Formula & System & Method & Largest C–W–O bond angle [degrees] \\
\hline
gaseous W(O)Et4 & name: tetraethyloxotungsten & ωB97X-D3(BJ) & 126 \\